Calculated properties

Compound; Space group; System; Functional; Remark; Electron band mass [mₑ]
C2H3N; P21/c; at 6 GPa; rVV10; -; 1.35
β-CuAlO2; -; -; HSE06; -; 0.41
LaYAl2O6; Imm2; -; vdW-DF-cx; -; 0.78
BaCa3Ge4O12; #6; -; PBEsol; -; 0.47
Cs2NaLi2Br5; #1; +1.5% uniaxial strain parallel to [100]; PBEsol; doubtful: the cell's symmetry or starting geometry may have kept it from a lower structure; 0.36
C10H12As2O4; #2; -; HISS+SOC; -; 1.61
Ni2SiO4; Fd-3m; -; r2SCAN; -; 1.27
CaCd3Se2Te2; P3m1; -; PBEsol; -; 0.11
C12H12N2Te2; #2; -; TASK; -; 1.45
SrCaO2; R-3m; +1% biaxial strain in the (0001) plane; HSE06; -; 0.53
NaHg2GaS4; #121; -; r2SCAN; -; 0.15
YLu2TaO7; Cmcm; -; r2SCAN; -; 1.19